At the PET-OMAD-S (machine-learned potential) level, a Cd(Tl) center in PdTl₂Cl₃Br (Amm2, no. 38) (1 out of 8) shows an energy of substitution of 0.6 eV. At the HSE06 hybrid DFT level, a Zn(Au) center in auricupride (Cu₃Au) (1 out of 8) shows an energy of substitution of 0.1 eV. According to r2SCAN meta-GGA, a Na(Li) center (site 1 of 2) in SnZnLi₂Se₄ (Pc, no. 7) (1 out of 8) has an energy of substitution of 0.3 eV. According to DFT (PBEsol), In substituting for Ge in RbGeFBr2 (P21/m) (1 in 6) has an energy of substitution of 0.4 eV. At the OFR2 level, a Sc(Nb) center in WC-type NbN (1 out of 18) (remark: doubtful: it includes the strain energy of another functional's geometry) shows an energy of substitution of 0.0 eV. At the GAM level, a Ru(Rh) center in RhMn₃Nb₂ (P6₃/mmc, no. 194) (1 out of 6) (remark: doubtful: it includes the strain energy of another functional's geometry) shows an energy of substitution of 0.2 eV. According to AM05, a Sb(Cd) center (site 1 of 2) in Zn₂Cd₂S₃Se (R3m, no. 160) (1 out of 8) (remark: doubtful: it includes the strain energy of another functional's geometry) has an energy of substitution of 2.9 eV. At the r2SCAN meta-GGA level, a S(P) center (site 1 of 3) in W₂P₃ (C2/m, no. 12) (1 out of 18) shows an energy of substitution of -0.4 eV. At the HSE06+D3(BJ) level, Mg substituting for In in Bi2Te3-type In2Te3 (R-3m) (1 in 14) shows an energy of substitution of -0.7 eV. At the r²SCAN+rVV10 level, a Co(Ni) center (next to 11 Ni and 1 P) in Ni₈P (I4/mmm, no. 139) (1 out of 24) (remark: doubtful: it includes the strain energy of another functional's geometry) shows an energy of substitution of 0.1 eV. At the r2SCAN meta-GGA level, a Na(Zr) center in InZr₂N MAX phase (1 out of 16) shows an energy of substitution of 2.0 eV. At the PET-MAD-S 1.6 (machine-learned potential) level, Au substituting for Ag in Zr4Ag (I4/mmm) (1 in 5) shows an energy of substitution of -1.1 eV. According to DFT-LDA, a Pb(In) center in AlGa₂InAs₄ (P-42m, no. 111) (1 out of 4) (remark: doubtful: it includes the strain energy of another functional's geometry) has an energy of substitution of 1.5 eV. At the vdW-DF3-opt2 level, a Pb(Mo) center in Mo₂C (P-31m, no. 162) (1 out of 18) (remark: doubtful: it includes the strain energy of another functional's geometry) shows an energy of substitution of 4.3 eV. At the DFT (PBEsol) level, V substituting for W in SrWGaO5 (C2/c) (1 in 4) shows an energy of substitution of -1.8 eV. According to DFT (PBEsol), a Zn(Ga) center (site 5 of 6) in AlGa₆Sb₇ (P1, no. 1) (1 out of 12) (remark: doubtful) has an energy of substitution of 0.3 eV. At the r2SCAN meta-GGA level, an Al(Zn) center (next to 4 Au and 4 Rh) in Zn₄AuRh₃ (Pmmm, no. 47) (1 out of 16) shows an energy of substitution of -1.1 eV. At the r²SCAN+D3(BJ) level, a Nb(Hf) center (site 1 of 3) in VHf₃S₈ (P2/m, no. 10) (1 out of 6) shows an energy of substitution of 2.0 eV. At the HSE06 hybrid DFT level, Cu substituting for Ag (10-fold site) in SrAg8Ga4 (P-1) (1 in 16) shows an energy of substitution of 0.1 eV. At the r²SCAN+SOC level, a S(As) center (site 3 of 3) in In₈P₄As₃Sb (P3m1, no. 156) (1 out of 9) (remark: doubtful: it includes the strain energy of another functional's geometry) shows an energy of substitution of 0.2 eV. At the HSE06 hybrid DFT level, a Cr(Mo) center (next to 2 Mo and 6 V) in Mo₄V₃ (R-3, no. 148) (1 out of 16) shows an energy of substitution of 1.4 eV. At the r²SCAN+D3(BJ)-ATM level, Br substituting for Se (site 2 of 4) in HfSnS2Se2 (P3m1) (1 in 16) shows an energy of substitution of -0.3 eV. At the HSE06 hybrid DFT level, a Ge(As) center (site 1 of 5) in In₇As₅Sb₂ (Cm, no. 8) (1 out of 15) (remark: doubtful: the cell isn't fully relaxed) shows an energy of substitution of 1.5 eV. According to r2SCAN meta-GGA, Mg substituting for Bi in Ba2BiTaO6 (C2/m) (1 in 4) has an energy of substitution of -2.9 eV.